Relaxed structures from a DFT study of these cases:
- solid Pd(C11H5F6N2)(acac) (C11H5F6N2 has SMILES FC(F)(F)c1cc(C(F)(F)F)c(-c2ccccn2)[n-]1); molecular crystal
- gaseous Pd(C11H5F6N2)(acac) (C11H5F6N2 has SMILES FC(F)(F)c1cc(C(F)(F)F)c(-c2ccccn2)[n-]1)

They can include metastable forms, forms that only their symmetry keeps from distorting, and reference structures, such as a clean host or a free molecule. Many lattices were held, and may come from another functional.

The crystal (PdC16H12N2O2F6), relaxed in rev-vdW-DF2 with the lattice free:
{"group": "P-1", "cell": {"a": 6.94, "b": 11.015, "c": 11.903, "alpha": 66.83, "beta": 85.66, "gamma": 81.78}, "sites": [["C", "2i", 0.1484, 0.9503, 0.3002], ["C", "2i", 0.1612, 0.8748, 0.2294], ["C", "2i", 0.1674, 0.8866, 0.4268], ["C", "2i", 0.1865, 0.7787, 0.9904], ["C", "2i", 0.1941, 0.7358, 0.2858], ["C", "2i", 0.1969, 0.7486, 0.4788], ["C", "2i", 0.2167, 0.657, 0.1022], ["C", "2i", 0.2172, 0.6436, 0.2253], ["C", "2i", 0.2519, 0.5279, 0.103], ["C", "2i", 0.2726, 0.441, 0.2254], ["C", "2i", 0.2768, 0.389, 0.8603], ["C", "2i", 0.2818, 0.3638, 0.7449], ["C", "2i", 0.3158, 0.2942, 0.2684], ["C", "2i", 0.3187, 0.2339, 0.7485], ["C", "2i", 0.3262, 0.1982, 0.6471], ["C", "2i", 0.3632, 0.0536, 0.6655], ["F", "2i", 0.0079, 0.8537, 0.9895], ["F", "2i", 0.1728, 0.2266, 0.3434], ["F", "2i", 0.194, 0.7514, 0.8876], ["F", "2i", 0.3224, 0.8654, 0.9726], ["F", "2i", 0.3332, 0.2569, 0.1702], ["F", "2i", 0.4866, 0.2434, 0.3301], ["H", "2i", 0.1245, 0.0587, 0.2564], ["H", "2i", 0.135, 0.4447, 0.8687], ["H", "2i", 0.1464, 0.9232, 0.1309], ["H", "2i", 0.1607, 0.9428, 0.4851], ["H", "2i", 0.2118, 0.6921, 0.577], ["H", "2i", 0.2228, 0.015, 0.6727], ["H", "2i", 0.2626, 0.5008, 0.0243], ["H", "2i", 0.3, 0.2965, 0.9417], ["H", "2i", 0.3427, 0.1533, 0.8381], ["H", "2i", 0.3903, 0.4522, 0.8537], ["H", "2i", 0.4426, 0.993, 0.7496], ["H", "2i", 0.4441, 0.0432, 0.5862], ["N", "2i", 0.2097, 0.6757, 0.4101], ["N", "2i", 0.2517, 0.5108, 0.2992], ["O", "2i", 0.2511, 0.4712, 0.6477], ["O", "2i", 0.3012, 0.2789, 0.5348], ["Pd", "2i", 0.2546, 0.4759, 0.479]]}

A free molecule (16 C, 6 F, 12 H, 2 N, 2 O and 1 Pd atoms), relaxed in rev-vdW-DF2:
39
pbc="F F F"
H -4.261 -3.176 -1.558
H -3.699 -1.354 -3.214
H -2.921 -3.375 0.522
H 2.242 3.914 -2.157
H 0.767 -2.277 4.062
H -1.787 0.193 -2.677
H 0.341 2.359 -4.569
H 0.908 3.977 -4.049
H -0.779 3.456 -3.742
H 3.024 3.617 1.191
H 3.736 4.103 -0.384
H 4.141 2.523 0.367
F -2.821 -3.313 2.926
F -1.436 -4.671 1.903
F -1.074 -4.107 3.997
F 2.525 -0.437 4.001
F 3.115 -0.048 1.925
F 1.725 1.314 2.952
O -0.071 1.515 -2.107
O 1.697 1.6 0.176
C -3.441 -2.481 -1.368
C -3.136 -1.475 -2.29
C -2.695 -2.598 -0.204
C 1.723 3.059 -1.726
C 0.401 -1.928 3.103
C -2.085 -0.615 -2.008
C -1.64 -1.703 0.039
C -0.774 -1.685 1.188
C 0.658 2.523 -2.457
C 2.181 2.59 -0.483
C -0.665 -2.46 2.364
C 0.907 -0.855 2.363
N -1.361 -0.726 -0.881
N 0.198 -0.708 1.207
C 0.271 3.126 -3.782
C 3.343 3.262 0.199
C -1.48 -3.615 2.793
C 2.052 -0.006 2.788
Pd 0.17 0.485 -0.413
